First-principles data

CaIn3 [Pm-3m]
functional: GGA-PBEsol
volume: 24.9 Å³ per atom

K4GaI5 [I4]
functional: HSE06 hybrid DFT
calculated band gap: 3.68 eV

MgScSe2 [P4/mmm]
functional: MS1
volume: 20.8 Å³ per atom

NaK2AgO2 [I4/mmm]
functional: HSE12s
volume: 21.3 Å³ per atom

K2SF4Cl2 [I4/m]
functional: HSE03
volume: 22.1 Å³ per atom

Cr3VB2 [Fmm2], uniaxially strained by +0.8% along [001]
functional: r2SCAN meta-GGA
calculated band gap: 0.00 eV

LiRu2W [Fm-3m]
functional: GGA-PBEsol
calculated band gap: 0.00 eV

KRb2TeF [P4/mmm]
functional: SevenNet-l3i5 (machine-learned potential)
elastic constant C44: 9.86 GPa
Poisson's ratio (Hill average): 0.303
longitudinal speed of sound in a polycrystal: 2.979 km/s
transverse speed of sound in a polycrystal: 1.582 km/s
elastic Debye temperature: 163.4 K

Lu6TeO12 [R-3]
functional: mBEEF
calculated smallest direct gap: 3.136 eV

V3Mn [P4/mmm]
functional: PET-OMat-S (machine-learned potential)
lowest optical phonon at the zone centre (negative if imaginary): 174.2 cm⁻¹

AgK2Cs3Sb2 [R-3m], biaxially strained by -4.5% in the (0001) plane
functional: GGA-PBEsol
volume: 37.1 Å³ per atom

PtLaAsF [P4/nmm]
functional: r2SCAN meta-GGA
volume: 18.1 Å³ per atom

VTa2 [I4/mmm]
functional: HSE06 hybrid DFT
calculated band gap: 0.00 eV

CoVSi [P-62m]
functional: r2SCAN+SOC
density of states within about 0.2 eV of the Fermi level: 0.773 states/eV per atom
largest spin moment on one atom: 0.856 μB
largest orbital moment on one atom, in size: 0.017 μB

Ga5In3Sb8 [P3m1]
functional: r2SCAN meta-GGA
lowest optical phonon at the zone centre (negative if imaginary): 20.67 cm⁻¹
mean lattice thermal conductivity at 300 K: 10.73 W/(m K)
lattice thermal conductivity across the c axis at 300 K: 12.27 W/(m K)
lattice thermal conductivity along the c axis at 300 K: 7.647 W/(m K)
mean lattice thermal conductivity at 300 K with a single isotope of each element: 10.86 W/(m K)

GaYH6 [R-3m]
functional: PET-MAD-S 1.6 (machine-learned potential)
bulk modulus: 52 GPa

Ga2MgSeSTe2 [P1]
functional: DFT-LDA
volume: 26.7 Å³ per atom

Sn2Pb2MgSe5 [R3m]
functional: optB86b-vdW
density of states within about 0.2 eV of the Fermi level: 0.017 states/eV per atom

GaVO4 [Cmcm]
functional: PBEsol+U
transverse speed of sound in a polycrystal: 3.624 km/s
elastic Debye temperature: 531.2 K

Li2GeSe3 [Imm2]
functional: r2SCAN meta-GGA
remark: without LO-TO splitting
highest zone-center phonon frequency: 363 cm⁻¹

Sc2CdO4 [P-42m]
functional: GGA-PBEsol
bulk modulus: 76 GPa

Mn5Ge [P-3m1]
functional: WC
density of states within about 0.2 eV of the Fermi level: 1.291 states/eV per atom
spin polarisation near the Fermi level: -25.00 %
largest spin moment on one atom: 3.132 μB

CdMgO2 [R3m], under 8 GPa pressure
functional: DFT-LDA
volume: 12.6 Å³ per atom

silver aluminium telluride [P42/m]
functional: GGA-PBEsol
hole mass (harmonic mean over directions): 0.509 m_e
shear modulus (Hill average): 3.11 GPa
Young's modulus (Hill average): 8.41 GPa
elastic constant C11: 15.52 GPa
elastic constant C12: 9.27 GPa